First-principles data

crystal & symmetry & functional & mixing energy relative to GaP and InP in the P63mc structure [meV atom⁻¹] \\
\hline
GaInP2 & Cm & PET-OMAD-S (machine-learned potential) & 8.073 \\